| Crystal | System | Theory | Remark | Fermi-referenced W 4f7/2 XPS binding energy calibrated to a single measured peak [eV] | XPS chemical shift of W 4f7/2 from the substrate component [eV] | ΔBE_initial(W 4f7/2) vs. substrate peak [eV] | W 4f7/2 XPS shift due to final-state effects, measured from the substrate's own peak [eV] |
|---|---|---|---|---|---|---|---|
| clean W(110) | surface W atom (bonded to H and 10 W, and to C of the adsorbate; level with the adsorbate-free surface's top heavy atom) beside intact adsorbed pyridine, at a coverage of 0.88/nm² | r2SCAN ΔSCF on r2SCAN+rVV10 geometries | its lab check passed, but had no case like this | 31.15 | -0.24 | -0.11 | -0.13 |